Computed values

r2SCAN+rVV10 run on Sb₂TeSe₂ (space group P3̄m1) finished: bulk modulus = 33 GPa
r²SCAN run on BeTaTe (space group Cmcm) finished: bulk modulus = 44 GPa
r²SCAN run on MgW3O8 (space group P-1) finished: bulk modulus = 217 GPa
r²SCAN run on Y₂Sc₃Se₅ (space group R3̄m) finished: bulk modulus = 86 GPa
PBEsol run on W₆Mo₄Tc₃Al (space group P4/mmm) finished: bulk modulus = 290 GPa
r2SCAN+rVV10 run on wurtzite gallium arsenide finished: bulk modulus = 75 GPa; vs experiment: GaAs (cubic, F-43m): bulk modulus 75 GPa
r²SCAN run on Sc4Pd3AuHg4 (space group P4mm) finished: bulk modulus = 113 GPa
r²SCAN run on Mg₂RhIrO₆ (space group R3) finished: bulk modulus = 206 GPa